Compound & Case & Method & Remark & Result \\
\hline
conversion of adsorbed Ir(acac)3 into adsorbed Ir(CH3C(O)CC(CH3)O)(acac)2 plus adsorbed H on Ir(211) covered beforehand with 1.1 acac per nm² & 1.82 nm² cell, acac: acetylacetonate & RPBE//rev-vdW-DF2 & - & ETS(covered) − ETS(clean), both relative to the gas phase 0.56 eV \\
dissociation of adsorbed CH3CHCH2 into CH2CHCH2* and H* on Al-terminated NiAl(100) & - & harmonic transition-state theory on optB88-vdW//rev-vdW-DF2 & the same calculation in rev-vdW-DF2 missed its lab check on barriers & log10(k1/s⁻¹), forward step, T = 200 °C 3.9; log10(k1/s⁻¹), forward step, T = 300 °C 5.5; log10(k1/s⁻¹), forward step, T = 400 °C 6.6; log10 of the reverse rate constant in s⁻¹ at 300 °C, per site at unit coverages 1.6; log10 of the reactive sticking coefficient at 300 °C 0.0 \\
FE Hf0.5Zr0.5O2 (orthorhombic, Pca21, (001) orientation) contacted on both sides by TaC(001) electrodes shorted together & 8 cation planes thick, ordered alloy, rock-salt TaC strained to fit the film, abrupt single-domain model, polarization counted from cubic fluorite & PBEsol on r2SCAN+rVV10 geometries & the same calculation in r2SCAN+rVV10 missed its lab check; the electrode is strained by up to 5.3%; includes any change in the interface's bonding & change in electron Schottky barrier height on polarization reversal (P away from minus toward the electrode) 1.45 eV \\
interstitial Pd impurity in hydrogenated silicon nitride dielectric (amorphous SiN:H, [H] = 20 at.%) & mean over cells' lowest sites & DFT (r2SCAN) & not checked against measurements; the glass is a bond-switching model; the guest binds to a flaw of the glass in some cells & (+/2+) CTL above the VBM 0.69 eV; (0/+) CTL above the VBM 1.05 eV; (−/0) CTL above the VBM 2.95 eV \\
amorphous GaZnO_x (Ga/Zn = 2/1) & Zn atom (bonded to 4 O; 2.39 Å from the defect) at an O vacancy holding one H (charge +1; as H on metal; the missing O was bonded to 2 Ga and 2 Zn; nearest metals Zn at 1.9 Å, Ga at 1.9 Å, Zn at 2.4 Å, Ga at 2.4 Å and Zn at 3.4 Å) & DFT (r2SCAN) & such values missed their lab check; a learned potential made the glass & zinc-67 quadrupolar coupling C_Q -23.0 MHz; quadrupole asymmetry parameter η 0.80 \\
In-Ga-Zn oxide (amorphous, 1:3:6 metal atomic ratio) & nearest metal to an H on metal at an O vacancy holding two H (charge +2) & r2SCAN ΔSCF & not checked against measurements; a learned potential made the glass; some sites aren't minima in HSE06; some sites include a lasting rearrangement of the glass & 1σ scatter in ΔEB(Ga 2p) over 6 sites where the atom is Ga 0.21 eV \\
dissociation of adsorbed MoCl4 into adsorbed MoCl3 and Cl on the H-covered, Si-terminated Mo3Si(110) surface (14.8 H nm⁻²) & 1.35 nm² cell & harmonic transition-state theory on r2SCAN+rVV10//rev-vdW-DF2 & the same calculation in rev-vdW-DF2 missed its lab check on clean surfaces' barriers; the saddle has no imaginary mode on a rigid slab; the layer rearranges into a higher form than its reference, and a lower one may exist; may be too fast, as any rise to the separated fragments isn't counted & log10 of the reactive sticking coefficient at 300 °C, neglecting site blocking by the layer 0.0 \\
initially bare Si0.5Ge0.5(100), with buckled dimers (p(2×2)), after adsorbing 4.9 Cl per nm² & removal of one surface atom as GeCl4(g), 1.23 nm² cell & HSE06//r2SCAN+rVV10 & not checked against measurements; an upper bound; one random arrangement of the alloy & E_removal (easiest site found, any ligands from the surface) 6.41 eV \\